Calculated properties

crystal, symmetry, functional, L* (CIELAB colour), CIELAB red-green coordinate a*, b* value, C*
In2 Nb5 Ti4, C2/m, DFT-r2SCAN, 80, 1, 4, 4
Al1 Ge2 Y1 Zn1, P3m1, DFT-r2SCAN, 72, 3, -8, 9
Pt4 Sb3 Sr2 Zn1, P-4m2, DFT-r2SCAN, 77, -2, 5, 5
Rh1 Sn3 Sr1, I4mm, DFT-r2SCAN, 76, 0.00, -2, 2